Calculated properties

At the PET-OMat-S (machine-learned potential) level, C3HfNTi3 in R3m ((0001) biaxial strain, ε = -0.5%) shows a volume per atom of 11 Å^3/atom.

According to DFT (PBE), AlIn2N4Y in Pmm2 has a unit cell dimension a of 3.267 angstrom, a unit-cell parameter b of 4.684 angstrom, a cell parameter along the c axis of 6.538 angstrom, a calculated density of 6.663 g cm⁻³ and a ⟨d_NN⟩ of 2.239 angstrom.